Simulation summary

Q: What does r2SCAN give for a substitutional Bi impurity (Ge or Si site) at the SiO2/Si0.5Ge0.5(001) interface (impurity sheet density 0.81×10¹⁴ cm⁻²) (remark: includes band bending; an idealized interface; this method failed its lab check)?
A: The ΔV_dopant (electron energy, SiO2 − Si0.5Ge0.5) is -0.24 eV.

Task: estimate the HSE06 result for phosphorus impurity on the Si site at an abrupt Si(110)/SiO2 interface (impurity sheet density 1.59×10¹⁴ cm⁻²) (remark: a nearly equal site gives another shift; includes band bending; an idealized interface; this method failed its lab check).
Answer: dopant-induced potential step at the SiO2/Si interface (positive when SiO2 bands rise relative to Si) -0.51 eV

Task: estimate the r2SCAN result for SiO2/Si(110) graded interface with As substituted for Si (impurity sheet density 1.59×10¹⁴ cm⁻²) (remark: another sort of site lies lower; a nearly equal site gives another shift; includes band bending; an idealized interface; this method failed its lab check).
Answer: dopant-induced potential step at the SiO2/Si interface (positive when SiO2 bands rise relative to Si) -0.52 eV

Task: estimate the HSE06 result for 4H-SiC(0001) covered by SiO2, with hydrogen in an interstitial site at the interface (impurity sheet density 1.74×10¹⁴ cm⁻²) (remark: includes band bending; an idealized interface; this method failed its lab check).
Answer: ΔV_dopant (electron energy, SiO2 − SiC) -0.18 eV

Q: What does r2SCAN give for B in place of Si at the interface of SiO2 on Si(001), rough model (1.69×10¹⁴ per cm²) (remark: a nearly equal site gives another shift; includes band bending; an idealized interface; this method failed its lab check)?
A: The dopant-induced potential step at the SiO2/Si interface (positive when SiO2 bands rise relative to Si) is 0.80 eV.

Task: estimate the r2SCAN result for substitutional B on the Ge site at the GeO2/Ge(111) interface (impurity sheet density 1.79×10¹⁴ cm⁻²) (remark: includes band bending; an idealized interface; this method failed its lab check).
Answer: dopant-induced potential step at the GeO2/Ge interface (positive when GeO2 bands rise relative to Ge) 0.30 eV

Q: What does HSE06 give for Li as an interstitial at the interface of SiO2 on Si(001), abrupt model (1.69×10¹⁴ per cm²) (remark: includes band bending; a lone dopant may differ; an idealized interface; this method failed its lab check)?
A: The dopant-induced potential step at the SiO2/Si interface (positive when SiO2 bands rise relative to Si) is -2.37 eV.

Task: estimate the r2SCAN result for aluminum impurity on the Si site at an abrupt Si(111)/SiO2 interface (impurity sheet density 0.49×10¹⁴ cm⁻²) (remark: a nearly equal site gives another shift; includes band bending; an idealized interface; this method failed its lab check).
Answer: dopant-induced potential step at the SiO2/Si interface (positive when SiO2 bands rise relative to Si) 0.53 eV

Task: estimate the r2SCAN result for a substitutional In impurity (Ge or Si site) at the SiO2/Si0.5Ge0.5(001) interface (impurity sheet density 0.81×10¹⁴ cm⁻²) (remark: includes band bending; an idealized interface; this method failed its lab check).
Answer: ΔV_dopant (electron energy, SiO2 − Si0.5Ge0.5) 0.28 eV

Q: What does r2SCAN give for lanthanum impurity on the Si site at an abrupt Si(110)/SiO2 interface (impurity sheet density 1.59×10¹⁴ cm⁻²) (remark: includes band bending; an idealized interface; this method failed its lab check)?
A: The dopant-induced potential step at the SiO2/Si interface (positive when SiO2 bands rise relative to Si) is -0.67 eV.